Compound  Symmetry  System  Functional  Remark  Result
low-density a-InGaZnO4 model with ρ = 5.24 g·cm⁻³  -  O atom (bonded to 2 In and 1 Ga at 1.79 to 2.12 Å), no defects, quench #3  r2SCAN with semicore states  such values missed their lab check; a learned potential made the glass  ¹⁷O quadrupolar coupling constant C_Q 5.07 MHz
AlCl3 on the Ge(100)-(2×1):Cl surface, one Cl on every dimer atom  -  adsorbed as the whole molecule, 0.78 per square nanometre  ωB97M-V//r2SCAN+rVV10  not checked against measurements; counts from the monomer, though the vapour can be largely dimers  ΔE_ads (negative means binding) -1.05 eV
the gas-phase oxidative addition RhCl(CO)2 + CH3CH2I → Rh(C2H5)ClI(CO)2  -  -  ωB97X-D3(BJ)  -  Hirshfeld charge q_Rh in reactant 1 0.27 e; separation between the C and I atoms of the second reactant's reacting bond 2.13 Å; C-I Mayer BO (reacting bond, reactant 2) 1.03; Hirshfeld charge of the reacting C atom in the second reactant -0.08 e
yttrium-doped Al0.75Sc0.25N, hexagonal BN-like polymorph with planarity enforced, 16.7% cation-site doping  -  epitaxially strained to the (0001) plane of the wurtzite phase at 0% biaxial strain, single Al28Sc12Y8N48 SQS  r2SCAN+rVV10  not checked against measurements  energy relative to the wurtzite film 236.9 meV per formula unit
reaction RuCp2* + O* → Ru(cyclo[CCHCHCHCH])(Cp)* + OH* on Ru(0001) precovered with 5.0 O per nm²  -  supercell area of 1.59 nm²  r2SCAN+rVV10//rev-vdW-DF2  the same calculation in rev-vdW-DF2 missed its lab check on clean surfaces' barriers; only an estimate, as no saddle converged  energy barrier measured from the isolated adsorbed reactants 0.90 eV
Ru2Si  Pnma  site-exchange disorder, LRO parameter 0.74, ordered = 1, random = 0  LDA on PBEsol geometries  -  Fermi-level DOS per atom 0.68 states/(eV atom); total energy per atom referenced to the perfect lattice 0.105 eV per atom
one He atom on free-standing monolayer 1H-WS2 with two S vacancies, one in each face and as close as they can be  -  at the transition state for passing through  HSE06-D3(BJ) on r2SCAN+rVV10 geometries  bonds of the sheet break open  calculated band gap at Γ for a periodic sheet of 79 atoms 1.09 eV
HBr/Si(100) at a coverage of 6.8 HBr per nm², starting from the clean p(2×2) buckled-dimer surface  -  removal of one surface atom as SiBr2(g), 1.18 nm² supercell  HSE06//r2SCAN+rVV10  not checked against measurements; a rebuilt layer, which a real surface needn't reach; an upper bound  lowest removal energy found among the sites, with any ligands supplied by the surface 1.18 eV
clean GaAs(001) with the c(4×4)β reconstruction  -  reaction HCl(g) → Cl* + H* (dissociative adsorption) at the two atoms of one dimer (bare As and bare As), site: central dimer of a block, cell area: 1.28 nm²  RPBE//r2SCAN+rVV10  not checked against measurements  adsorption energy of the reactant before it reacts (negative values mean binding) 0.05 eV; overall reaction energy, from the separated reactants to the product 0.90 eV
clean tungsten (110) versus OH-terminated amorphous SiO2 (4.1 OH/nm²)  -  initial uptake of triethylaluminium after the inhibitor aniline (100 Pa; a layer with a one-molecule gap in each cell wherever it stays), p_precursor = 10 Pa  transition-state theory on r2SCAN+rVV10 (no better than guessing on published processes)  this method missed its lab check on sticking probabilities; first steps on ideal surfaces, not a film's selectivity; one patch of a glass that a learned potential made; the slab has a lower form; this approach missed its lab check on selectivity; uptake on W(110) may be too high  decadic logarithm of the uptake rate ratio r(W(110))/r(SiO2) at 150 °C 0.0; decadic logarithm of the uptake rate ratio r(W(110))/r(SiO2) at 250 °C 0.0; decadic logarithm of the uptake rate ratio r(W(110))/r(SiO2) at 350 °C 0.0
gaseous BCl2(NC4H8)  -  NC4H8: pyrrolidino  PBE0-D3(BJ)  -  molecular dipole 3.67 D; HOMO energy level -7.33 eV; calculated HOMO-LUMO separation 6.98 eV; ZPE 335.0 kJ/mol; S⦵(298 K) 378 J/(mol K); calculated harmonic wavenumber of the strongest IR absorption band 1500 cm-1
Rh cluster with 6 atoms on Cu(111)  -  unreacted adsorbed state  RPBE  the same calculation in r2SCAN+rVV10 missed its lab check; the program warned about an electronic state  energy of the heaped or upright form less the flat-lying form 0.93 eV
zinc-blende AlP  F-43m  Mg on Al's site, charge -1, no free-carrier scattering  HSE06 (partly with r2SCAN force constants) + T-matrix and Boltzmann transport  the same calculation in r2SCAN missed its lab check on dopants that give free carriers; the defect's scattering is probably a little low  defect concentration for a 10% reduction in lattice thermal conductivity at 300 K 2.1e+19 per cm³; defect concentration for a 50% reduction in lattice thermal conductivity at 300 K 3.5e+20 per cm³
alpha-alumina  R-3c  Mo on the Al site (MoAl), 1×10^20 uncharged defects per cm³, each with 3 unpaired electrons  r2SCAN + T-matrix and Boltzmann transport  this method missed its lab check; leaves out scattering by the defect's spin or reorientation  mean inverse phonon lifetime at 2 THz from defect-induced force-constant changes alone 0.30 ns⁻¹; mean inverse phonon lifetime at 3 THz from defect-induced force-constant changes alone 1.6 ns⁻¹; mean inverse phonon lifetime at 4 THz from defect-induced force-constant changes alone 5.0 ns⁻¹; mean inverse phonon lifetime at 6 THz from defect-induced force-constant changes alone 24 ns⁻¹; mean inverse phonon lifetime at 8 THz from defect-induced force-constant changes alone 49 ns⁻¹; mean inverse phonon lifetime at 12 THz from defect-induced force-constant changes alone 100 ns⁻¹
LiIr  P-6m2  -  PBEsol + Boltzmann transport  the same calculation in r2SCAN missed its lab check  λa at 295 K, electron mean free path from (ρλ)_a/ρph,a 9.14 nm; phonon-limited electron mean free path at 295 K along the c axis, calculated as ρλ divided by the phonon-limited resistivity 6.02 nm; a-axis electron mean free path at 295 K (current-weighted average) 9.86 nm; current-weighted electron MFP along c at 295 K 9.42 nm
NbBe3  R-3m  r2SCAN structure  r2SCAN+SOC + Boltzmann transport with a constant mean free path  the same calculation in r2SCAN missed its lab check  low-field Hall coefficient R0 for H ∥ a at T = 295 K -4.58 ×10⁻¹⁰ m³/C; normal Hall coefficient at 295 K in a weak magnetic field parallel to c (negative for n-type conduction) -3.55 ×10⁻¹⁰ m³/C; directionally averaged low-field Hall coefficient R0 at T = 295 K -4.24 ×10⁻¹⁰ m³/C
Cl-terminated Si(001)-(2×1) except at the reaction site  -  reaction H* + H* → H2(g) (recombinative desorption) at the two atoms of one dimer (Ge-H and Ge-H), 2.36 nm² supercell  transition-state theory on ωB97M-V//r2SCAN+rVV10  r2SCAN+rVV10 missed its lab check on barriers  log10 of the rate constant in s⁻¹ at 400 °C -5.2; log10 of the rate constant in s⁻¹ at 600 °C -0.8; log10 of the rate constant in s⁻¹ at 800 °C 1.9; log10 of the rate constant in s⁻¹ at 1000 °C 3.8
gas-phase dissociative electron attachment e⁻ + CrO2H(OiPr) → Cr(O)H(OiPr) + O⁻  -  -  r2SCAN-D4//ωB97X-D3(BJ)  not checked against measurements; the double hybrid and the other functionals disagree  0 K thermochemical limit for the reaction 3.90 eV
antipolar orthorhombic (Pbca) ZrO2 with Ge on 3.12% of the cation sites  -  stress-free, one quasi-random Zr31GeO64 cell  LDA  not checked against measurements  shortest pseudocubic lattice parameter 4.982 Å; intermediate pseudo-cubic cell parameter 5.023 Å; longest pseudocubic axis 5.197 Å
Co-for-Ni substitution at the Σ5 (310)[001] symmetric tilt grain boundary in NiAl of CsCl type  -  one impurity atom per 0.78 nm²  RPBE  not checked against measurements  change in Griffith work of interfacial separation per solute atom (Rice-Wang, negative if embrittling), solute at the energetically preferred site on either fracture surface 0.05 eV
ScAl7N8  Cm  Ta in an interstitial position (Ta_i), ordered phase of the alloy  DD-RSH-CAM  -  shortest Ta–N separation, defect charge +5 1.89 Å; shortest Ta–N separation, defect charge +4 1.98 Å; shortest Ta–N separation, defect charge +3 2.08 Å; shortest Ta–N separation, defect charge +2 2.19 Å; shortest Ta–N separation, defect charge +1 2.18 Å; shortest Ta–N separation, defect charge 0 2.26 Å
polar orthorhombic (Pca21) ZrO2 with Y on 6.25% of the cation sites and compensating vacancies on 1.56% of the O sites  -  (001) growth plane, +3% biaxial strain, disorder represented by a single quasi-random Zr30Y2O63 supercell  r2SCAN+rVV10  not checked against measurements  a-axis lattice constant 5.439 Å; lattice constant b 5.229 Å; c-axis lattice parameter 5.027 Å
aqueous reaction H15FSi10 (SMILES F[Si]12[SiH2][SiH]3[SiH2][SiH]([SiH2][SiH]([SiH2]3)[SiH2]1)[SiH2]2) + H2O → H17FOSi10 (SMILES O[Si]1(F)[SiH2][SiH]2[SiH2][SiH]([SiH3])[SiH2][SiH]([SiH2]2)[SiH2]1)  -  purely implicit solvation in pure water, undissociated molecules at 1 M  ωB97M-V/C-PCM//B3LYP-D4  checked against only a few measurements  reaction free energy at 25 °C -61.3 kJ/mol
a-In–Ga–Zn–O with cation ratio In:Ga:Zn = 1:3:6  -  O atom (neighbours Ga at 1.84 Å (which has 4 O), Zn at 1.89 Å (3 O), In at 2.06 Å (5 O); 2.56 Å from the defect) at an O vacancy (charge +2; the missing O was bonded to 1 In and 3 Zn; nearest metals Zn at 2.2 Å, In at 2.4 Å, Zn at 2.8 Å, Ga at 3.0 Å and Zn at 3.0 Å), broadened by 1 eV, energy scale aligned to the experimental peak of ZnO  LAK with a full core hole on r2SCAN geometries  not checked against measurements; a learned potential made the glass  O K-edge absorption cross section at the 1st of 3 peaks 1.15 Mb; O K-edge absorption cross section at the 2nd of 3 peaks 0.77 Mb; photoabsorption cross-section σ at the 3rd of 3 O K-edge peaks 0.48 Mb
aqueous conversion of [Cu(C6H4N3)(H2O)] (linear, singlet, ligand bound by 1 ring N) to [Cu(C6H5N3)(OH)] (linear, singlet, ligand bound by 1 ring N, protonated at ring N)  -  balanced by liquid water; ligand, in any protonation state: benzotriazole  LC-ωPBE-D3(BJ)/SMD//B3LYP-D4 with no outer waters  not checked against measurements  standard-state Gibbs free energy change (25 °C) 4.8 kJ/mol
F_i defect in amorphous In-Ga-Zn oxide, cation ratio In:Ga:Zn = 3:2:1  -  fluoride site at q = -1, F–In bond lengths 2.18 and 2.38 Å, Fermi level at the CBM, referenced to ½F2  HSE06 (relaxed in HSE06)  a learned potential made the glass; not checked against measurements; one site in one model  formation energy of the defect in the -1 charge state -2.85 eV
a-Si3N4 slab terminated by NH2 (4.3 nm⁻²) and NH (4.3 nm⁻²)  -  reaction [C2H3O2]* + Hf(MeCp)2Me2 → Me* + [C2H3O2]Hf(MeCp)2Me (Hf(MeCp)2Me2 = dimethylbis(methylcyclopentadienyl)hafnium) at a full inhibitor layer of acetic acid (bound by AcOH + NH2* → C2H3O2* + NH3; 4.3 per nm²), 10 Pa gas pressure, 1.16 nm² cell  transition-state theory on r2SCAN+rVV10  not checked against measurements; an unconfirmed saddle; its edge-sharing tetrahedra may be unusually reactive; one patch of a glass that a learned potential made; the slab has a lower form; with estimated vibrations  Arrhenius Ea of the reaction from the adsorbed state at 250 °C 2.47 eV; log10 of the attempt frequency for reaction from the adsorbed state in s⁻¹ at 250 °C 11.3; log10(k/s⁻¹) from the adsorbed state at 250 °C -12.5; log10(k_−1/s⁻¹) for the reverse step at 250 °C -17.8; log10 of the reactive sticking coefficient at 250 °C -23.0
I2 stacking fault on (0001) in a random wurtzite Ga0.917In0.083N alloy  -  without solute segregation  r²SCAN  -  dilatation normal to the fault 0.012 Å
m-hafnium oxide  -  Si–vacancy defect pair (SiHf–VO), q = +2, 3-fold and 4-fold coordinated O sites, host O–Hf bond lengths 2.04–2.14 Å and 2.14–2.25 Å, respectively  r²SCAN  such values missed their lab check  defect-induced change in the 1s binding energy of one oxygen atom 0.4 Å from the center of the defect (initial-state model, relative to the perfect crystal) 1.09 eV; defect-induced change in the 1s binding energy of one oxygen atom 2.3 Å from the center of the defect (initial-state model, relative to the perfect crystal) 0.78 eV; defect-induced change in the 1s binding energy of one oxygen atom 2.5 Å from the center of the defect (initial-state model, relative to the perfect crystal) 0.96 eV; defect-induced change in the 1s binding energy of one oxygen atom 2.6 Å from the center of the defect (initial-state model, relative to the perfect crystal) -0.28 eV; defect-induced change in the 1s binding energy of one oxygen atom 2.7 Å from the center of the defect (initial-state model, relative to the perfect crystal) 0.68 eV; defect-induced change in the 1s binding energy of one oxygen atom 2.9 Å from the center of the defect (initial-state model, relative to the perfect crystal) -0.13 eV
formation of AsH3 and AlCl2(OH)(H2O) from H2O and AlCl2(AsH2)(H2O) in aqueous solution  -  purely implicit solvation in pure water, undissociated molecules at 1 M  r2SCAN-D4/SMD//B3LYP-D4  checked against only a few measurements  reaction free energy at 25 °C -82.5 kJ/mol
the gas-phase ion-pair formation e⁻ + SiH3(OtBu) → SiH3⁻ + OtBu⁺ (rearranged) + e⁻  -  -  PBE0-D3(BJ)//ωB97X-D3(BJ)  not checked against measurements  0 K thermochemical limit for the reaction 9.06 eV
Nb(110) with a terrace Cl coverage of 4.9 nm⁻²  -  etch step *NbCl2 + *Cl → NbCl3(g) (the Nb is an adatom, and takes Cl from the terrace), 1.23 nm² supercell  r2SCAN+rVV10  not checked against measurements; the open-shell product is less sure  reaction energy including product desorption 5.29 eV; product desorption energy 5.14 eV